First-principles data

Calculations on KFeSe2 (C2/c) with r2SCAN+rVV10 yield a bulk modulus of 22 GPa. Calculations on ZrFe2Zn20 (Fd-3m) with DFT (r2SCAN) yield a bulk modulus of 104 GPa. With r2SCAN+rVV10, we obtain for ordered K$_{0.8}$Na$_{0.2}$I (R-3m, no. 166) a bulk modulus of 15 GPa. With DFT (r2SCAN), we obtain for LaVN$_{3}$ (P1, no. 1) a bulk modulus of 109 GPa.